DFT-HSE06 gives a neutral Hf vacancy defect (VHf) in HfIr2In intermetallic [I4/mmm] (32-atom cell, chemical potentials of the pure elements) (remark: doubtful: it includes the strain energy of another functional's geometry) a formation energy of 5.3 eV. SevenNet-l3i5 (machine-learned potential) gives a neutral F vacancy defect (VF) (10-fold site) in strontium lead fluoride (SrPb2F6) [Immm] (36-atom cell, chemical potentials of the pure elements) a formation energy of 4.6 eV. DFT-r2SCAN gives a neutral Co antisite on the Mo site (CoMo) in MoCo5 intermetallic [R-3c] (supercell size: 36 atoms, chemical potential limit: Mo-rich) a formation energy of -0.9 eV. mBEEF predicts that a neutral Y vacancy defect (VY) in yttrium scandium indium nitride (YScInN3) [P2/m] (24-atom cell, chemical potentials of the pure elements) (remark: doubtful: it includes the strain energy of another functional's geometry) has a formation energy of 9.0 eV.